First-principles data

formula; space group; system; theory; remark; result
Sn4Pt3CuTe4; P1, #1; -; rev-vdW-DF2; -; magnetization M 0.00 μ_B/atom
CuLuTeSe; P3m1, #156; -; r²SCAN; -; theoretical band-gap energy 1.09 eV
Zn3GaS4Br; I-4; -; HSE06; -; theoretical minimum direct energy gap 2.53 eV
FeSi64; P-43m, #215; -; r²SCAN; -; "shear modulus 67 GPa; Young's modulus of elasticity 164 GPa"
TlGa3B4O12; P21/c, #14; -; r2SCAN+rVV10; -; "electron density-of-states effective mass 0.65 mₑ; valence-band DOS effective mass 7.33 mₑ; closest approach in energy of the next band to the lowest conduction band in the vicinity of the CBM 0.83 eV; smallest principal value of the conduction-band effective mass tensor 0.53 mₑ; electron effective mass in the heaviest direction 1.06 mₑ; energy of the lowest opposite-spin conduction state above the conduction band minimum 0.00 eV"
Mo6Cs2Se3S3; P-6, #174; -; r2SCAN+rVV10; -; "calculated density 5.70 g/cm3; cohesive energy 4.83 eV per atom; total density of states (TDOS) at E_F 0.008 per eV per atom"
Ir7Rh3Ni2W4; P-4m2, #115; -; r²SCAN; -; volume 14.0 Å³/atom
Ta2Hf5C6O2; P-3m1, #164; -; r²SCAN; -; volume 12.5 Å³/atom
Mn2LiSi2Te6; P312, #149; -; the study of a magnetic slab (r2SCAN); -; theoretical surface band gap in the insulating spin channel 0.87 eV
Ir24Ni11Sb; Pmmm, #47; (011) surface; r²SCAN; -; γ_surf 2.30 J/m2
NaPd4Si4; I4/m; -; r²SCAN; -; heat of formation -0.35 eV per atom
CrVO4-type InPO4; Cmcm; -; r²SCAN; -; "hole self-trapping energy 0.64 eV; hole polaron level depth (ε_pol − E_VBM) 1.99 eV"
MgCaS2; R-3m, #166; start: r²SCAN; G0W0@r2SCAN; -; "minimum direct gap from r²SCAN-based G₀W₀ 5.62 eV; energy difference between the lowest direct and fundamental quasiparticle gaps (G₀W₀, r²SCAN starting point) 0.85 eV"
Li2Cs4SiAs2Te2; P2/c, #13; -; r2SCAN+rVV10; -; bulk modulus B 16 GPa
Ni5Pt3O12; R-3; -; r²SCAN; -; "shear modulus 85 GPa; Young's modulus of elasticity 224 GPa"
Co20CsAs6; Cmmm, #65; -; r²SCAN; -; "shear modulus 63 GPa; Young's modulus of elasticity 159 GPa"
Al8CaBa3; Pmma, #51; -; r²SCAN; -; "shear modulus 34 GPa; Young's modulus of elasticity 80 GPa"
ZnTiN2; P21; (001) surface; r2SCAN+rVV10; -; γ_surf 1.81 J/m2
CuTa3Ge2C; Fd-3m, #227; -; r²SCAN; -; volume 14.0 Å³/atom
V2MnMgO8; C2/m, #12; -; r2SCAN+U; the magnetic order is undecided; magnetization M 0.25 μ_B/atom
SnBa3Si3Se; R3c, #161; -; HSE06; -; theoretical band-gap energy 1.46 eV
Os10Ta3Hf2Sc5; I4/mmm, #139; (105) surface; r²SCAN; -; γ_surf 3.07 J/m2
Al5Cu2Mn9; P4mm, #99; -; r²SCAN; -; bulk modulus B 98 GPa
Y3AsSe3; Pm-3m, #221; (100) surface; r2SCAN+rVV10; may be polar; γ_surf 0.74 J/m2
CaGe38TcTe8Se32; P1; -; r²SCAN; -; "calculated density 5.16 g/cm3; energy above the convex hull of competing phases 96 meV/atom; cohesive energy 3.36 eV per atom"
TlSrHfSbO6; F-43m; -; r²SCAN; -; "hole self-trapping energy 0.34 eV; hole polaron level depth (ε_pol − E_VBM) 1.08 eV"
TcMo2NbIn17O36; P1, #1; -; r²SCAN; -; heat of formation -1.90 eV per atom
SnGa2Ir2; P-4c2, #116; -; r²SCAN; -; "calculated density 12.45 g/cm3; cohesive energy 4.99 eV per atom; total density of states (TDOS) at E_F 0.10 per eV per atom"
Ga8Mn9S20; P3m1, #156; -; r²SCAN; -; bulk modulus B 22 GPa
Rh3Ni2La; P6/mmm, #191; (21-30) surface, NSP calculation; r²SCAN; -; E_vac − E_F 3.71 eV
MgBeS2; I-42d; -; a fit to the RPA's screening (on r2SCAN's bands); -; range-separation parameter 1.26 Å⁻¹
Zr6B4AsN3; P63/mmc, #194; NSP calculation; r²SCAN; -; volume 12.3 Å³/atom